Calculated properties

| Formula | Symmetry | System | Functional | Result |
|---|---|---|---|---|
| Pt₂S₃ | R3̄m, No. 166 | at a pressure of 3 GPa | rev-vdW-DF2 | density of states within about 0.2 eV of the Fermi energy 0.252 states/eV per atom |
| Li₇Mn₅O₁₂ | P2/m, No. 10 | - | MACE-MPA-0 (machine-learned potential) | mean atomic volume 9 Å^3/atom |